vacuum-separated ZrO2 (100) slab containing 6 cation planes and constructed from the non-centrosymmetric orthorhombic structure (space group Pca2_1), polar axis c, 1×2 cell, bare, doped with 2 Ga for Zr and 1 O vacancy per 51 Å² cell, dopants in the second cation layer by PBEsol on r²SCAN+rVV10 geometries (remark: the same calculation in r2SCAN+rVV10 missed its lab check; includes the doped film's leaving its phase; the doped film is only metastable with the dopants in the middle) → Ga segregation energy relative to the film centre, negative when favourable -0.667 eV per Ga